Calculated properties

Q: What does r2SCAN give for Ni3Bi5S2 in P-3m1?
A: The enthalpy of formation is -0.1 eV atom⁻¹.

Task: estimate the phonons alone in PBEsol, at 300 K result for CsLa2Te3 in R3m.
Answer: electron mean free path λ (300 K) 5.5 nm

Task: estimate the r2SCAN+rVV10 result for BaSn2S5 in Pccn.
Answer: calculated Kane energy parameter of the lowest vertical band-to-band transition 0.56 eV

Q: What does r2SCAN+rVV10 give for Ga3SbTe2 in P3m1?
A: The magnetic moment per atom is 0.0 μB/atom.